DFT results

TiCo₅ (P-62m) was studied in PET-OMat-S (machine-learned potential), where its softest optical mode frequency at q = 0 (negative if unstable) equals 152.9 1/cm.
GaAl₂BN₄ (I-4) (P = 2 GPa) was studied in HSE06+BSE, where its BSE refractive index at 589 nm equals 2.279.